Simulation summary

* tetragonal AuMgNa4 (#97): DFT-PBEsol theoretical band-gap energy 0.00 eV
* orthorhombic HZO (HfZrO4) (#65), at p = 4 GPa: HSE06@PBE theoretical smallest direct gap 5.711 eV
* BaSrTi2O6 (Cm), +4.5% shear strain between [100] and [010]: DFT-r2SCAN avg. NN distance r_NN 2.061 angstrom, shortest bond length from O to its first coordination sphere 1.857 angstrom, maximum distance from O to its first-shell neighbors 2.201 angstrom
* orthorhombic CdGe2MgO6 (#31), lattice fixed to that of MgCdSn2O6: DFT-PBE CBM effective mass 0.18 m₀
* monoclinic GePt4Si3 (#6), -1.5% [010] uniaxial strain, lateral dimensions fixed: DFT-PBEsol theoretical band-gap energy 0.00 eV
* orthorhombic As5Co6ErFe2 (#59): DFT-PBE average volume per atom 13.8 Å³/atom
* hexagonal boron arsenide (BAs) (#194), (0001) biaxial strain, ε = -0.5%: DFT (LDA) strain energy 1.405 meV/atom, average in-plane stress (σ_xx + σ_yy)/2 (tensile > 0) -2.491 GPa
* Bi2RuFeO6 (P4/mmm), at 8 GPa: PET-OMat-S (machine-learned potential) average volume per atom 11.5 Å³/atom
* hexagonal Pt2Si3 (#194): DFT-r2SCAN frequency of the lowest Γ-point optical mode (negative values denote imaginary frequencies) -26.05 cm-1
* tetragonal BaHfO6Ti2 (#123), at p = 8 GPa: DFT-PBEsol DOS near E_F (about ±0.2 eV) 0.438 states/eV per atom
* hexagonal C6Nb5 (#193): DFT (LDA) DOS near E_F (about ±0.4 eV) 0.330 states/eV per atom
* tetragonal Fe8Hf9Ni3 (#87): DFT-PBE average volume per atom 15.1 Å³/atom